Simulation summary

Calculations on TaNbMo$_{12}$ (space group R$\bar{3}$) with r2SCAN+SOC (remark: doubtful: it includes the strain energy of another functional's geometry) yield an excess enthalpy over a mechanical mixture of R$\bar{3}$ NbMo$_6$ and R$\bar{3}$ TaMo$_6$ of -0.260 meV atom⁻¹.